First-principles data

Within PET-MAD-S 1.6 (machine-learned potential), LiNaBi2Se4 in P2/m is found to have an average volume per atom of 25.7 Å³/atom. rhombohedral Mg$_{2}$HfGeO$_{6}$ in R3, #146 (+1.2% [0001] uniaxial strain) was studied in DFT (PBEsol), where its CBM effective mass equals 0.45 m_0. Within vdW-DF3-opt2, trigonal Ta$_{2}$SnS$_{4}$Se$_{2}$ in P3m1, #156 is found to have an average volume per atom of 21.4 Å³/atom. monoclinic La$_{4}$SnPbO$_{10}$ in P2/m, #10 (ε = +4.5% along [010], all other strain components zero) was studied in DFT-LDA, where its CBM effective mass equals 0.33 m_0. orthorhombic IrCo$_{2}$RuSi$_{4}$ in Pmmm, #47 (at a pressure of 15 GPa) was studied in PBEsol+DMFT, where its maximum long-time d-shell magnetic moment in the paramagnetic phase equals 0.133 μ_B, its largest instantaneous d-shell magnetic moment equals 1.366 μ_B and its quasiparticle mass enhancement equals 1.165. orthorhombic YZr$_{7}$ in Immm, #71 was studied in r2SCAN meta-GGA, where its N(E) within ~0.2 eV of E$_{F}$ equals 0.679 states/eV per atom. Within DFT (PBEsol), Magnéli phase W$_{10}$O$_{29}$ ([001]–[010] shear strain: +3.6%) is found to have a N(E) within ~0.4 eV of E$_{F}$ of 0.117 states/eV per atom and a shear stress component of 2.192 GPa. Experiment gives unstrained FePt3 (disordered, Fm-3m) a saturation moment per atom of 1 μB (disordered by plastic deformation, 24.9 at.% Fe). Within SCAN+rVV10, L12 FePt3 in Pm-3m (+1.6% biaxial strain in the (001) plane, other dimensions held) (remark: not the ground state) is found to have a net spin moment of 1.15 μB per atom. trigonal Si$_{5}$NbAl$_{2}$C$_{4}$ in P3m1, #156 was studied in DFT (PBEsol), where its formation enthalpy equals 0.23 eV per atom. Within HSE06 hybrid DFT, Bi2Ge2O7 in Fd-3m (on the lattice of Bi2Sn2O7) is found to have a calculated band gap of 2.90 eV. Within r2SCAN meta-GGA, orthorhombic aluminum antimonate in Cmcm, #63 is found to have a formation enthalpy of -2.09 eV per atom. V3Al in P63/mmc was studied in RPA@r2SCAN, where its formation enthalpy equals -0.09 eV per atom. Within HSE06 hybrid DFT, cubic HfVF$_{6}$ in Fm$\bar{3}$m, #225 (remark: doubtful: it includes the strain energy of another functional's geometry) is found to have a formation enthalpy of -3.77 eV per atom. tetragonal Tl$_{2}$MoBr$_{5}$I in I4mm, #107 was studied in SevenNet-l3i5 (machine-learned potential), where its formation enthalpy equals -0.76 eV per atom. Within DFT (PBEsol), orthorhombic GaIn$_{5}$As$_{3}$Sb$_{3}$ in Pmm2, #25 is found to have an average volume per atom of 30.4 Å³/atom. Within PET-OMat-S (machine-learned potential), beta-tin in I4$_{1}$/amd, #141 (ε = +2.4% along [001], all other strain components zero) is found to have a strain energy E$_{s}$ of 4.139 meV/atom and an axial stress under uniaxial loading (tensile positive) of 1.836 GPa. Within HSE06 hybrid DFT, orthorhombic ordered Ge$_{0.6}$Sn$_{0.4}$Se$_{0.2}$Te$_{0.8}$ in Imm2, #44 (+1% equibiaxial strain in (001)) is found to have an average volume per atom of 29.1 Å³/atom. trigonal Ir$_{3}$PtNi$_{2}$ in P3m1, #156 was studied in MS-PBEl, where its net spin moment equals 0.36 μB per atom. Within PBEsol+SOC, rhombohedral cesium hexafluorouranate(V) in R$\bar{3}$, #148 is found to have a net spin moment of 0.10 μB per atom. Within HSE06+D3, rhombohedral ordered Zr$_{0.75}$Ti$_{0.25}$S$_{2}$ in R$\bar{3}$m, #166 (at a pressure of 3 GPa) is found to have a relative volume variation of -8.575 %. orthorhombic AgH$_{2}$OCl in Pmma, #51 (-1% equibiaxial strain in (001)) was studied in PET-MAD-S 1.6 (machine-learned potential), where its strain energy E$_{s}$ equals 0.264 meV/atom and its average in-plane stress (σ$_{xx}$ + σ$_{yy}$)/2 (tensile > 0) equals -0.300 GPa. Within r2SCAN+D4, cubic MgAu$_{2}$Ga in Fm$\bar{3}$m, #225 (+0.8% equibiaxial strain in (001)) is found to have a N(E) within ~0.2 eV of E$_{F}$ of 0.267 states/eV per atom and a mean Fermi velocity ⟨v$_{F}$⟩ of 11.87 10⁵ m/s. monoclinic ordered Hf$_{0.5}$Ti$_{0.5}$PtS$_{4}$ in P2/m, #10 was studied in r2SCAN+D3(BJ) (remark: doubtful), where its CBM effective mass equals 0.50 m_0. tetragonal MnGe$_{2}$SeTe$_{2}$ in I4/mmm, #139 was studied in DFT (PBEsol) (remark: not the ground state), where its C44 equals 23.04 GPa, its maximum spin magnetic moment on a single atom equals 4.428 μ_B, its isotropic Poisson ratio (VRH) equals 0.221, its aggregate compressional wave velocity V$_{P}$ equals 4.162 km s⁻¹, its speed of sound (shear waves, polycrystal) equals 2.490 km s⁻¹ and its Debye temperature (elastic) equals 285.9 K.